Computed values

Calculations on Hf$_3$InN (Pm$\bar{3}$m, No. 221) with r2SCAN meta-GGA yield a V/N of 18 A^3/atom. Calculations on Zr6C (P-31m) with SOGGA yield an E$_f$ of -0.2 eV atom⁻¹. With DFT-LDA, we obtain for BiN$_2$F$_5$ (Immm, No. 71) (on the lattice of SbN2F5) a calculated E$_g$ of 2.7 eV. With TPSS, we obtain for η2-AlCu (C2/m, No. 12) (+0.75% biaxial strain in the (001) plane) an electronic density of states near the Fermi level (within about 0.2 eV) of 0.210 states/eV per atom. With MGGAC, we obtain for BaVAsO$_6$ (P312, No. 149) a harmonic mean of the directional hole effective masses of 2.046 mₑ. Calculations on Hf$_2$Zr$_2$CrN$_5$ (Immm, No. 71) (spins ferromagnetic) with DFT (PBEsol) yield a V/N of 11 A^3/atom. Calculations on HfZrMoS6 (P-31m) with TPSS yield a calculated E$_g$ of 0.0 eV. With r2SCAN meta-GGA, we obtain for Rb3TaSeTe3 (Cmc21) (Cm order with 40% unlike pairs) an electron band mass of 0.96 mₑ.